Calculated properties

According to HSE06, an Os-for-Sn substitution in rutile tin(IV) oxide (P4_2/mnm) (charge +3, spin 1/2, about D2h symmetry, nucleus: Sn with 6 O at 2.03 to 2.18 Å, 3.24 Å from the atom with the most spin, mean of 2 alike) (remark: the isotropic part lacks core polarization) has a principal ¹¹⁹Sn hyperfine value (smallest in size) of -451 MHz, a principal ¹¹⁹Sn hyperfine value (middle in size) of -454 MHz and a principal ¹¹⁹Sn hyperfine value (largest in size) of -531 MHz.